Calculated properties

compound & space group & theory & calculated bandgap [eV] \\
\hline
SnAgNi$_2$ & Ama2 & DFT-HSE06 & 0.00 \\